Calculated properties

Compound & Space group & Method & ΔHf [eV/atom] & experiment \\
\hline
In1 Pt2 Sc2 & P4/mbm, No. 127 & r2SCAN & -1.14 & - \\
Al1 H1 Te1 & Fdd2, No. 43 & r2SCAN & -0.25 & - \\
Al1 Li1 Sc2 Sn2 & Immm, No. 71 & r2SCAN & -0.54 & - \\
NaMnSeS & Pmmn & r2SCAN & -1.08 & - \\
B1 In1 Ti1 & R-3m, No. 166 & r2SCAN & -0.59 & - \\
strontium azide & C2/c, No. 15 & r2SCAN & -0.18 & Sr(N3)2 (Fddd): formation enthalpy = 0.013 eV/atom (298 K) \\
Cl5 H4 K1 & I4_1/a, No. 88 & r2SCAN & -0.92 & - \\
Ca1 Co1 I10 Y5 & P1, No. 1 & r2SCAN+U+rVV10 & -1.33 & - \\
F14 Fe5 & C2, No. 5 & r2SCAN+U & -2.58 & - \\
LiH2PO4·H2O & P1, No. 1 & r2SCAN+D4 & -1.70 & - \\
sodium diselenide & Amm2, No. 38 & r2SCAN & -0.98 & NaSe (P-62m): formation enthalpy = -194.2 kJ/mol \\
Cr1 O6 Sr2 V1 & Fm-3m, No. 225 & r2SCAN & -2.93 & - \\
La2 N2 Te3 Y2 & C2/m, No. 12 & r2SCANh & -1.92 & - \\
Cu1 Lu1 O1 Te1 & P4/nmm, No. 129 & r2SCAN+rVV10 & -1.98 & - \\
niobium oxide dichloride & C2, No. 5 & vdW-DF2 & -2.13 & formation enthalpy = -185.1 kcal/mol (298 K) \\
BaCu3V2O8(OH)2 & C2/m & r2SCAN & -1.86 & - \\